Simulation summary

The (001) surface plane of Ca$_{2}$NiO$_{4}$ in I4/mmm, tetragonal (O termination above Ca) was studied in r2SCAN meta-GGA, where its outward displacement of the outermost O atoms relative to the slab centre equals 0.01 Å.

Within HSE06 hybrid DFT, migration of the Ta interstitial in zinc blende indium phosphide (4+ charge state, unpaired electrons: 1) is found to have a migration barrier in all three dimensions of 1.88 eV.

The (001) surface plane of Nb$_{3}$SiC in Cmcm, orthorhombic (Nb termination above C and, on the other side, NbSi termination above Nb) was studied in r2SCAN meta-GGA, where its γ$_{avg}$ equals 2.60 J/m^2 and its mean surface stress (f$_{xx}$ + f$_{yy}$)/2 (tension positive) equals 2.8 N/m.

The (10$\bar{1}$0) surface plane of Y$_{3}$CoAlS$_{7}$ in P6$_{3}$, hexagonal (S termination above S and Y, from the bulk band edges) was studied in r2SCAN meta-GGA, where its E$_{vac}$ − E$_{CBM}$ equals 5.0 eV.

Within HSE06 hybrid DFT, the (010) surface plane of Sr$_{6}$Pt(CN$_{2}$)$_{2}$N$_{3}$ in P2$_{1}$2$_{1}$2, orthorhombic (N termination above C, N and Sr, from the bulk band edges) is found to have an E$_{vac}$ − E$_{CBM}$ of 2.2 eV.

Within r²SCAN+rVV10 with HSE06 band edges, an interstitial H atom (H$_{\mathrm{i}}$) in Ca$_{8}$AsP$_{3}$I$_{4}$ in R$\bar{3}$m, rhombohedral (growth conditions giving the lowest defect formation energy) is found to have a defect formation energy at the valence band maximum (q = +1) of -0.04 eV and a defect formation energy at the valence band maximum (q = -1) of 2.79 eV.

Within HSE06 hybrid DFT, an I-for-Se substitution (I$_{\mathrm{Se}}$) in barium triselenide in P$\bar{4}$2$_{1}$m, tetragonal (Wyckoff position 4e at (0.19, 0.69, 0.48)) is found to have a (+1/0) defect level above the top of the valence band of 1.01 eV, a (+1/0) defect level below the bottom of the conduction band of 0.91 eV, a (0/-1) defect level above the top of the valence band of 1.43 eV and a (0/-1) defect level below the bottom of the conduction band of 0.48 eV.

The (01-12) surface of CdS in R3m (ending in half a plane of S over Cd and Cd and, on the other side, ending in half a plane of S over Cd) was studied in r²SCAN+rVV10, where its γ$_{avg}$ equals 0.80 J/m^2, its offset of occupied surface levels above the VB edge equals 0.85 eV and its mean surface stress (f$_{xx}$ + f$_{yy}$)/2 (tension positive) equals 0.1 N/m.